DFT results

a regular Ge-O bond near the interface of GeO2 on Ge(001), 1.4 Å into the amorphous GeO2 from interface 1, total charge 0, reaction: among the atoms of Ge-O + H2O, a step that breaks Ge-O and O-H and forms Ge-O and O-H; r²SCAN + transition-state theory with a kT/h prefactor (remark: one path at one site in one model; a more direct path may be much lower; more than one step, with one saddle converged; not checked against measurements); log10 of the forward rate constant (s⁻¹) from the ZPE-corrected barrier at 125 °C 6.3; log10 of the forward rate constant (s⁻¹) from the ZPE-corrected barrier at 400 °C 9.2; log10(k_rev/s⁻¹) with zero-point energy correction at 125 °C 9.4; log10(k_rev/s⁻¹) with zero-point energy correction at 400 °C 11.1
Si dangling bond with mixed back-bonding (two O, one Si) near SiO₂-covered Si(001), model 2, 0.9 Å into the amorphous SiO2 from interface 1, total charge 0, reaction: Si-F + H2O → Si-OH + HF; HSE06 + transition-state theory with a kT/h prefactor (remark: one path at one site in one model; not checked against measurements); log10 of the forward rate constant (s⁻¹) from the ZPE-corrected barrier at 125 °C -4.8; log10 of the forward rate constant (s⁻¹) from the ZPE-corrected barrier at 400 °C 2.7